Within PBEsol, orthorhombic Al3PSb2 (space group Imm2) is found to have an electron effective mass of 0.36 electron masses.

Within PBE, monoclinic HfZrSiGeO8 (space group P2) (SL with (m, n) = (2, 2)) (remark: doubtful) is found to have an electron effective mass of 2.02 electron masses.

Within PBE, trigonal LiAlS2 (space group P3m1) is found to have an electron effective mass of 0.27 electron masses.

Within PBE+D3(BJ), SrCaH4 (space group P4/mmm) (1 + 1 superlattice) (remark: doubtful: the gap is so narrow that the bands may be inverted) is found to have an electron effective mass of 0.53 electron masses.

Within PBEsol, monoclinic Sn4S2SeTe (space group Pm) (remark: doubtful: the gap is so narrow that the bands may be inverted) is found to have an electron effective mass of 0.19 electron masses.

Within PBE, rhombohedral ScTlS2 (space group R-3m) is found to have an electron effective mass of 0.87 electron masses.

Within GLLB-SC, trigonal ordered Zn0.5Cd0.5Te (space group P3m1) (SL with (m, n) = (3, 3)) is found to have an electron effective mass of 0.08 electron masses.

Within r2SCAN+D3(BJ), HgAlGaS4 (space group I-4) (1 + 1 superlattice) is found to have an electron effective mass of 0.24 electron masses.